Q: What does DFT-PBEsol give for Cd4Y (space group Pmma)?
A: The density of electronic states g(E) within roughly 0.2 eV on either side of the Fermi level is 0.487 states/eV per atom.

Task: estimate the HSE06+D3 result for carbon disulfide (CS2) (space group Cmce) (at 2 GPa).
Answer: longest C–X distance (X = first-shell neighbor) 1.540 Å and volume change -22.38 %

Q: What does rVV10 give for C8H6I2N2 (space group Pca2_1)?
A: The formation energy is -0.07 eV atom⁻¹.

Task: estimate the PBE+U result for As3Gd2Hg2Pt4 (space group I4_1/amd).
Answer: formation energy -0.56 eV atom⁻¹

Task: estimate the DFT-r2SCAN result for Al8Au2PdY4Zn (space group Cm).
Answer: minimum first-shell coordination distance d_min of Zn 2.712 Å and longest Zn–X distance (X = first-shell neighbor) 3.070 Å

Task: estimate the DFT-PBEsol result for FePd4Ni4 (space group I4/mmm) (-3% biaxial strain in the (110) plane).
Answer: density of electronic states g(E) within roughly 0.2 eV on either side of the Fermi level 1.044 states/eV per atom, spin polarization near the Fermi level -65.33 %, highest spin moment of any atom 3.047 μ_B, ΔE vs. the undeformed cell 19.36 meV per atom and average of the two in-plane principal stresses (tension taken as positive) -8.686 GPa

Task: estimate the DFT-r2SCAN result for Ag3Ni2Y3 (space group P-62m) (biaxially strained by +2% in the (0001) plane).
Answer: out-of-plane strain normal to (0001) -2.265 %

Q: What does EAM (force field) give for Au3Mg (space group I4/mmm) (+1% uniaxial strain along [001])?
A: The ΔE vs. the undeformed cell is 0.215 meV per atom and the uniaxial stress (tension positive) is 0.408 GPa.

Task: estimate the DFT-HSE06 result for SrIrNi (space group Imma).
Answer: lowest zone-centre optic mode frequency (negative when imaginary) 82.61 1/cm

Task: estimate the r²SCAN+D3(BJ) result for gallium antimonide (GaSb) (space group Pa-3).
Answer: density of electronic states g(E) within roughly 0.4 eV on either side of the Fermi level 0.135 states/eV per atom

Q: What does DFT-HSE06 give for YNiMn (space group Pmma)?
A: The mean atomic volume is 17.5 Å3/atom.

Q: What does DFT (LDA) give for AgAuS4 (space group P2/c) (remark: doubtful: it includes the strain energy of another functional's geometry)?
A: The formation energy is -0.10 eV atom⁻¹.

Q: What does DFT-PBEsol give for Ga2IrO6 (space group Pnnm) (+1% [100] uniaxial strain)?
A: The density of electronic states g(E) within roughly 0.4 eV on either side of the Fermi level is 0.495 states/eV per atom, the ΔE vs. the undeformed cell is 0.173 meV per atom and the uniaxial stress (tension positive) is 0.814 GPa.

Q: What does HSE06+D3(BJ) give for Sn3Ta2Te10 (space group P-3m1) (biaxially strained by +1% in the (0001) plane)?
A: The density of electronic states g(E) within roughly 0.4 eV on either side of the Fermi level is 0.345 states/eV per atom.

Q: What does WC give for cubic double perovskite BYNO (remark: doubtful)?
A: The CBM effective mass is 0.65 mₑ.

In experiments on unstrained PbO2 (β, P42/mnm), the optical gap is 1.7 eV.
Task: estimate the DFT-HSE06 result for rutile lead dioxide (biaxially strained by +1% in the (110) plane).
Answer: calculated energy band gap 0.00 eV

Task: estimate the DFT-HSE06 result for ordered CdSe0.5Te0.5 (space group Cm) (lattice fixed to that of Sn2SeTe).
Answer: calculated energy band gap 1.43 eV

Q: What does DFT-PBEsol give for Co3Fe3Ni2Pt2 (space group P4mm)?
A: The density of electronic states g(E) within roughly 0.2 eV on either side of the Fermi level is 0.944 states/eV per atom, the spin polarization near the Fermi level is -54.12 % and the highest spin moment of any atom is 2.747 μ_B.

Task: estimate the PET-OMat-S (machine-learned potential) result for AuMoPt (space group Cmmm) (remark: without LO-TO splitting).
Answer: maximum zone-center phonon frequency (no LO-TO splitting) 204 1/cm

Q: What does SOGGA11 give for Au8GaZn2 (space group C2/m)?
A: The formation energy is -0.13 eV atom⁻¹.

Task: estimate the r²SCAN+D3(BJ) result for AlBiGaN (space group Pmn2_1) (lattice fixed to that of GaAlNSb).
Answer: mean distance to the closest neighbouring atom 2.093 Å and average distance from the Bi site to its 3 nearest neighbors 2.745 Å

Task: estimate the MACE-MPA-0 (machine-learned potential) result for Sc4Co2Sn5 (space group C2/m).
Answer: formation energy -0.49 eV atom⁻¹

Q: What does DFT-PBEsol give for Co3Fe3MnPt (space group Pmm2) (biaxially strained by +2.4% in the (010) plane)?
A: The mean atomic volume is 11.9 Å3/atom.

Q: What does DFT-PBEsol give for NbPt (space group Pm-3m) (remark: doubtful: two programs disagree under PBEsol)?
A: The refractive index at a wavelength of 589 nm is 1.203 and the extinction coefficient k at 193 nm is 2.648.